DFT results

Calculations on the gas-phase reaction [Y(SiH3)3]2 → 2 Y(SiH3)3 with r2SCAN-D4//PBE0-D3(BJ) (remark: not checked against measurements) yield a ΔH_diss(298 K) of 369.5 kJ/mol.
Calculations on an O atom (bonded to 4 In; 3.54 Å from the defect) at interstitial H (charge +1; as a hydroxyl; nearest metals In at 2.4 Å, In at 2.4 Å, In at 2.8 Å, In at 2.9 Å and In at 3.3 Å) in amorphous In2O3 (a-In2O3) with HSE06 on r2SCAN geometries (remark: such values missed their lab check; a learned potential made the glass) yield a NQCC C_Q for ¹⁷O of -2.33 MHz.
Calculations on the etch step F2(g) → F (on a further Si) + F (on its neighbour Ge and the site's own Ge), with the surface's Ge-Ge (the named bond) parted (the first reaction of F2 near the Ge-Ge back bond of (*Ge)2(*SiH)GeH) on Si0.5Ge0.5(100)(2×1) with one H per dimer atom (lateral cell area of 1.22 nm²) with r2SCAN+rVV10 (remark: one random arrangement of the alloy) yield a ZPE correction to the reaction energy (separated reactants → product) of 0.05 eV.
Calculations on the aqueous conversion of [Cu(CH3O3S)(H2O)3] (roughly tetrahedral, singlet, ligand bound by 1 sulfuryl O) to [Cu(CH3O3S)(H2O)2] (T-shaped, singlet, ligand bound by 1 sulfuryl O) (balanced by liquid water; ligand, in any protonation state: methanesulfonate) with ωB97M-V/SMD//B3LYP-D4 with no outer waters (remark: not checked against measurements) yield a ΔG°(25 °C) of -8.4 kJ/mol.
With DFT (r2SCAN), we obtain for a Hf atom occupying a Ga lattice site in CuAu-I ordered InGaAs2 (net charge +1 e, In/Ga ordering on alternate (001) planes, unlike the near-random real alloy) (remark: such values missed their lab check; one k-point can split like atoms by about 0.3 eV) an As 3d binding-energy shift from the defect-free crystal in the initial-state approximation (average of 4 atoms 2.6 Å from the defect center) of 0.05 eV.
With RPBE//PBE0-D3(BJ), we obtain for the gas-phase reaction CH3C(CH3)O → CH3CO + CH3 a ΔH_rxn at 298 K of 311.6 kJ/mol.
With DFT (PBEsol), we obtain for polar orthorhombic (Pca21) HfO2 ((111) film at +3% biaxial strain, uniform polarization reversal through the tetragonal structure) (remark: the same calculation in r2SCAN+rVV10 missed its lab check; the tetragonal structure is no minimum here, so the path may pass by others; real films switch at far lower fields) a theoretical intrinsic coercivity from the steepest slope of the polarization-reversal path, forward of 9.1 MV/cm and an Ec,int from the path's maximum slope, backward direction of 9.1 MV/cm.
With DFT (r2SCAN), we obtain for an O atom (bonded to 1 Ga and 3 Zn; 2.54 Å from the defect) at an O vacancy (charge +2; the missing O was bonded to 2 In and 1 Zn; nearest metals Zn at 2.0 Å, In at 2.1 Å, In at 2.3 Å, Zn at 2.7 Å and Zn at 3.1 Å) in amorphous InGaZnO4 (a-InGaZnO4) (remark: not checked against measurements; a learned potential made the glass; without the cell's charged background, about 0.2 eV higher per unit of positive charge; with the core hole its sign may differ) an initial-state O 1s core-level shift (CLS) from the mean O binding energy in the defect-free film of 0.06 eV and an initial-state O 1s core-level binding energy shift relative to the same atom in the defect-free structure of 0.32 eV.